Calculations on Si on Zn's site with added H (charge +3; 3.7 Å into the amorphous InGaZn4O7 from the interface; nearest its centre are H at 1.4 Å, Si at 1.4 Å and O at 1.6 Å) in a stack of a-HfO<sub>2</sub>/a-InGaZn<sub>4</sub>O<sub>7</sub> stack with PBEsol on HSE06 geometries (remark: atoms' shifts narrowly missed their lab check; one small model of the interface; includes a wider rearrangement of the stack) yield an initial-state In 3d binding-energy shift caused by the defect (one atom 2.8 Å from the defect's centre) of 0.55 eV, an initial-state Zn 2p binding-energy shift caused by the defect (one atom 2.9 Å from the defect's centre) of 0.32 eV, an initial-state O 1s binding-energy shift caused by the defect (one atom 3.0 Å from the defect's centre) of 1.17 eV, an initial-state O 1s binding-energy shift caused by the defect (one atom 3.3 Å from the defect's centre) of 0.33 eV, an initial-state Ga 2p binding-energy shift caused by the defect (one atom 3.4 Å from the defect's centre) of 0.63 eV and an initial-state Zn 2p binding-energy shift caused by the defect (one atom 3.5 Å from the defect's centre) of 0.58 eV. Calculations on an O vacancy with added 2 H (charge +4; 6.3 Å into the amorphous InGaZnO4 from the interface; nearest its centre are Ga at 1.8 Å, O at 2.1 Å and O at 2.1 Å) in a stack of a-Al<sub>2</sub>O<sub>3</sub>/a-InGaZnO<sub>4</sub> stack with PBEsol on HSE06 geometries (remark: atoms' shifts narrowly missed their lab check; one small model of the interface; includes a wider rearrangement of the stack; an unsure alignment; the passivant doesn't stay bonded at the defect) yield an initial-state In 3d binding-energy shift caused by the defect (one atom 2.7 Å from the defect's centre) of 0.61 eV, an initial-state O 1s binding-energy shift caused by the defect (one atom 2.7 Å from the defect's centre, the lower in value of 2 sorts there) of 1.12 eV, an initial-state O 1s binding-energy shift caused by the defect (one atom 2.7 Å from the defect's centre, the higher in value of 2 sorts there) of 1.29 eV, an initial-state O 1s binding-energy shift caused by the defect (one atom 2.8 Å from the defect's centre) of 1.05 eV, an initial-state Zn 2p binding-energy shift caused by the defect (one atom 3.0 Å from the defect's centre) of 0.87 eV and an initial-state In 3d binding-energy shift caused by the defect (one atom 3.1 Å from the defect's centre) of 0.45 eV.